Calculated properties

formula, space group, system, theory, remark, result
beta-AlF3, -, interstitial Cu (Cu_i), r2SCAN with HSE06 band edges, -, E(+2/+1) - E_VBM 2.19 eV; E_CBM - E(+2/+1) 8.06 eV; E(+1/0) - E_VBM 6.93 eV; E_CBM - E(+1/0) 3.32 eV; E(0/−1) - E_VBM 9.18 eV; E_CBM - E(0/−1) 1.07 eV
FeCo3Ga4, "P4/mmm, #123", "(001) surface, outermost layer a half layer of Fe, subsurface Ga", r²SCAN, -, workfunction 4.0 eV
Ti6AuGa, "Pm-3, #200", "(111) surface, outermost layer a half layer of Au, subsurface 3 Ti", r²SCAN, -, outward displacement of the outermost Au atoms relative to the slab centre -0.20 Å
Hf2Pd2InBi, "I-42d, #122", "(001) surface, outermost layer a half layer of Pd, subsurface Hf2InBi", r²SCAN, -, workfunction 3.8 eV
Y2Mo3O12, Pba2, "O vacancy, site 4c at 0.01 0.37 0.43", r2SCAN with HSE06 band edges, further charges may be stable, zero-phonon line energy E_ZPL for capture of a hole by the defect with charge +1 2.90 eV; relaxation energy for hole capture in charge state +1 1.25 eV; mean phonon energy ħω for hole capture at q = +1 67 meV; lower bound on the HR factor for hole capture at charge +1 18.5; crossing-point barrier for nonradiative multiphonon hole capture by the center in charge state +1 0.55 eV; emission maximum assuming radiative hole capture by a center of charge +1 1.65 eV
Zn3BeSe4, I-42m, "Be on Zn's site, site 4d at 0 0.5 0.25, in the growth that favours it most", r2SCAN with HSE06 band edges, -, defect formation enthalpy with the Fermi energy at midgap 0.09 eV
Cd2Sn2SbP3, "C2, #5", substitutional Li impurity at the Cd site (Li_Cd), r2SCAN+rVV10 with HSE06 band edges, -, E(0/−1) - E_VBM 0.03 eV; E_CBM - E(0/−1) 0.78 eV
Mg2Si, Fm-3m, P on Si's site, HSE06, further charges may be stable, E(+1/0) - E_VBM 0.56 eV; E_CBM - E(+1/0) 0.00 eV